HSE06 hybrid DFT predicts that Ta_{Zr}-La_{Zr} in monoclinic ZrO2 (No. 14) (charge +1, spin 1/2, about C1 symmetry, nucleus: Zr with 7 O at 2.01 to 2.71 Å, 2.71 Å from the atom with the most spin) (remark: hardly checked against measurements for such a metal; a lower, rearranged state exists; the isotropic part lacks core polarization) has a ⁹¹Zr anisotropic hyperfine coupling constant b (A∥ = a + 2b) of 0.52 MHz.